Simulation summary

Tm3Ni6Ga2 in Im-3m | r2SCAN | ratio of absorption cross-section to particle volume for a small sphere suspended in water at wavelengths of 400 to 700 nm 18 μm²/μm³ | ratio of absorption cross-section to particle volume for a small sphere suspended in water at wavelengths of 700 to 1350 nm 4.4 μm²/μm³
TaV2Ga in P4/mmm | r2SCAN | ratio of absorption cross-section to particle volume for a small sphere suspended in water at wavelengths of 400 to 700 nm 9.9 μm²/μm³ | ratio of absorption cross-section to particle volume for a small sphere suspended in water at wavelengths of 700 to 1350 nm 3.3 μm²/μm³
Zn13Ga3 in Amm2 | r2SCAN | ratio of absorption cross-section to particle volume for a small sphere suspended in water at wavelengths of 400 to 700 nm 13 μm²/μm³ | ratio of absorption cross-section to particle volume for a small sphere suspended in water at wavelengths of 700 to 1350 nm 5.6 μm²/μm³
Ca2Co2Ir3B4 in Fmmm | r2SCAN | ratio of absorption cross-section to particle volume for a small sphere suspended in water at wavelengths of 400 to 700 nm 16 μm²/μm³ | ratio of absorption cross-section to particle volume for a small sphere suspended in water at wavelengths of 700 to 1350 nm 5.4 μm²/μm³
Rh2CrGe in I4/mmm | r2SCAN | ratio of absorption cross-section to particle volume for a small sphere suspended in water at wavelengths of 400 to 700 nm 9.0 μm²/μm³ | ratio of absorption cross-section to particle volume for a small sphere suspended in water at wavelengths of 700 to 1350 nm 2.1 μm²/μm³
SrYCu10 in Pmmm | r2SCAN | ratio of absorption cross-section to particle volume for a small sphere suspended in water at wavelengths of 400 to 700 nm 27 μm²/μm³ | ratio of absorption cross-section to particle volume for a small sphere suspended in water at wavelengths of 700 to 1350 nm 3.4 μm²/μm³
MgPd2Zn3 in C2/c | r2SCAN | ratio of absorption cross-section to particle volume for a small sphere suspended in water at wavelengths of 400 to 700 nm 23 μm²/μm³ | ratio of absorption cross-section to particle volume for a small sphere suspended in water at wavelengths of 700 to 1350 nm 3.6 μm²/μm³
YbAu in Pnma | r2SCAN | ratio of absorption cross-section to particle volume for a small sphere suspended in water at wavelengths of 400 to 700 nm 30 μm²/μm³ | ratio of absorption cross-section to particle volume for a small sphere suspended in water at wavelengths of 700 to 1350 nm 4.6 μm²/μm³
Nb5Ni4P4 in I4/m | r2SCAN | ratio of absorption cross-section to particle volume for a small sphere suspended in water at wavelengths of 400 to 700 nm 12 μm²/μm³ | ratio of absorption cross-section to particle volume for a small sphere suspended in water at wavelengths of 700 to 1350 nm 4.3 μm²/μm³
Y2Rh4Cu2B in I4/mmm | r2SCAN | ratio of absorption cross-section to particle volume for a small sphere suspended in water at wavelengths of 400 to 700 nm 12 μm²/μm³ | ratio of absorption cross-section to particle volume for a small sphere suspended in water at wavelengths of 700 to 1350 nm 3.6 μm²/μm³
Sc3In3TiSe8 in R-3m | r²SCAN+rVV10 | ratio of absorption cross-section to particle volume for a small sphere suspended in water at wavelengths of 400 to 700 nm 7.9 μm²/μm³ | ratio of absorption cross-section to particle volume for a small sphere suspended in water at wavelengths of 700 to 1350 nm 3.2 μm²/μm³
La2Ni5Cu5 in Pmmm | r2SCAN | ratio of absorption cross-section to particle volume for a small sphere suspended in water at wavelengths of 400 to 700 nm 18 μm²/μm³ | ratio of absorption cross-section to particle volume for a small sphere suspended in water at wavelengths of 700 to 1350 nm 3.8 μm²/μm³
Sr3Cu2Zn4 in C2/m | r2SCAN | ratio of absorption cross-section to particle volume for a small sphere suspended in water at wavelengths of 400 to 700 nm 29 μm²/μm³ | ratio of absorption cross-section to particle volume for a small sphere suspended in water at wavelengths of 700 to 1350 nm 5.1 μm²/μm³
BaIn3 in Cmcm | r2SCAN | ratio of absorption cross-section to particle volume for a small sphere suspended in water at wavelengths of 400 to 700 nm 12 μm²/μm³ | ratio of absorption cross-section to particle volume for a small sphere suspended in water at wavelengths of 700 to 1350 nm 4.5 μm²/μm³
YAuAl in Pnma | r2SCAN | ratio of absorption cross-section to particle volume for a small sphere suspended in water at wavelengths of 400 to 700 nm 22 μm²/μm³ | ratio of absorption cross-section to particle volume for a small sphere suspended in water at wavelengths of 700 to 1350 nm 6.0 μm²/μm³
Ta3Nb4W4 in C2/m | r2SCAN | ratio of absorption cross-section to particle volume for a small sphere suspended in water at wavelengths of 400 to 700 nm 13 μm²/μm³ | ratio of absorption cross-section to particle volume for a small sphere suspended in water at wavelengths of 700 to 1350 nm 4.8 μm²/μm³
D023 hafnium trialuminide in I4/mmm | r2SCAN | ratio of absorption cross-section to particle volume for a small sphere suspended in water at wavelengths of 400 to 700 nm 11 μm²/μm³ | ratio of absorption cross-section to particle volume for a small sphere suspended in water at wavelengths of 700 to 1350 nm 3.9 μm²/μm³
TaPd2Se3 in P21/m | r²SCAN+rVV10 | ratio of absorption cross-section to particle volume for a small sphere suspended in water at wavelengths of 400 to 700 nm 11 μm²/μm³ | ratio of absorption cross-section to particle volume for a small sphere suspended in water at wavelengths of 700 to 1350 nm 6.0 μm²/μm³
La6As2TeSe3 in C2/m | r²SCAN+rVV10 | ratio of absorption cross-section to particle volume for a small sphere suspended in water at wavelengths of 400 to 700 nm 11 μm²/μm³ | ratio of absorption cross-section to particle volume for a small sphere suspended in water at wavelengths of 700 to 1350 nm 26 μm²/μm³
BaCaPd in Pmma | r²SCAN+rVV10 | ratio of absorption cross-section to particle volume for a small sphere suspended in water at wavelengths of 400 to 700 nm 31 μm²/μm³ | ratio of absorption cross-section to particle volume for a small sphere suspended in water at wavelengths of 700 to 1350 nm 7.4 μm²/μm³
Ca3Pd5Al2 in P4/mbm | r2SCAN | ratio of absorption cross-section to particle volume for a small sphere suspended in water at wavelengths of 400 to 700 nm 42 μm²/μm³ | ratio of absorption cross-section to particle volume for a small sphere suspended in water at wavelengths of 700 to 1350 nm 3.7 μm²/μm³
LaRhCuGa2 in P4/nmm | r2SCAN | ratio of absorption cross-section to particle volume for a small sphere suspended in water at wavelengths of 400 to 700 nm 23 μm²/μm³ | ratio of absorption cross-section to particle volume for a small sphere suspended in water at wavelengths of 700 to 1350 nm 5.0 μm²/μm³
ScMg2Ga3 in P4/mmm | r2SCAN | ratio of absorption cross-section to particle volume for a small sphere suspended in water at wavelengths of 400 to 700 nm 11 μm²/μm³ | ratio of absorption cross-section to particle volume for a small sphere suspended in water at wavelengths of 700 to 1350 nm 3.0 μm²/μm³
Nb2B in I4/mcm | r2SCAN | ratio of absorption cross-section to particle volume for a small sphere suspended in water at wavelengths of 400 to 700 nm 11 μm²/μm³ | ratio of absorption cross-section to particle volume for a small sphere suspended in water at wavelengths of 700 to 1350 nm 3.7 μm²/μm³